Calculated properties

Y2NiAg (Amm2, no. 38), constrained to the Y2PtAg lattice by GGA-PBEsol => calculated E_g 0.00 eV
Nb2VAu2 (I4/mmm, no. 139) by LAK => N(E) within ~0.2 eV of E_F 0.765 states/eV per atom
MgZnGe2As4 (Pc) by HSE => maximum zone-centre vibrational frequency of the computational cell 306.2 cm-1, ZnGeAs2–MgGeAs2 mixing energy (Pna21 endmembers as reference) 6.863 meV per atom
Mg4GeTe3S2 (Cm, no. 8), constrained to the Mg4GeSe3S2 lattice by r²SCAN (remark: doubtful) => ε_∞ (isotropic average) 17.50, isotropically averaged refractive index n(λ → ∞) 4.184
GdGa3O6 (R3, no. 146), +1.2% uniaxial deformation along [0001] by r²SCAN => wavenumber of the lowest-lying optical phonon at the Brillouin zone centre (negative if imaginary) 126.2 cm-1
BaCdGaGe2 (I-4m2, no. 119) by PET-MAD-S 1.6 (machine-learned potential) (remark: doubtful: it relaxed to a cell whose proportions differ from the given one's by over 8%; without LO-TO splitting) => highest optical phonon frequency at Γ 165 cm-1
B4N3P (P3m1) by HISS => N(E) within ~0.2 eV of E_F 0.025 states/eV per atom
CoFePt2 (I-4m2) by GGA-PBEsol (remark: not the ground state) => total magnetic moment per atom 0.44 μ_B/atom